At the transition-state theory on r2SCAN+rVV10 level, the reaction [C4H9S]* + HfCl4 → Cl* + [C4H9S]HfCl3 at a full inhibitor layer of butanethiol (bound by BuSH → C4H9S* + H*; 0.7 per nm²) on dried amorphous SiO2, with strained, exposed Si and 1.4 free OH per nm² (1.45 nm² cell, gas at 10 Pa) (remark: not checked against measurements; one patch of a glass that a learned potential made; the slab has a lower form; with estimated vibrations) shows a log₁₀ of the net reaction rate per surface site (s⁻¹) at 150 °C, side reactions ignored of -7.4, a log₁₀ of the net reaction rate per surface site (s⁻¹) at 250 °C, side reactions ignored of -6.1 and a log₁₀ of the net reaction rate per surface site (s⁻¹) at 350 °C, side reactions ignored of -5.2.
According to transition-state theory on rev-vdW-DF2//r2SCAN+rVV10, the reaction [C8H17O3P]H* + MoCl5 → [C8H17O3P]MoCl4* + HCl at a full inhibitor layer of octylphosphonic acid (bound by OctPO3H2 + NH2* → PC8H18O3* + NH3; 4.3 per nm²), less one molecule per cell, on a-Si3N4 slab terminated by NH2 (4.3 nm⁻²) and NH (4.3 nm⁻²) (A = 1.16 nm², P = 10 Pa) (remark: not checked against measurements; a chelated product may be lower; an unconfirmed saddle; its edge-sharing tetrahedra may be unusually reactive; one patch of a glass that a learned potential made; the reference layer relaxed to a lower form; the separated products may be too high; the slab has a lower form; with estimated vibrations) has a log₁₀ of the net reaction rate per surface site (s⁻¹) at 250 °C, side reactions ignored of -6.8, a log₁₀ of the net reaction rate per surface site (s⁻¹) at 400 °C, side reactions ignored of -5.5 and a log₁₀ of the net reaction rate per surface site (s⁻¹) at 550 °C, side reactions ignored of -4.6.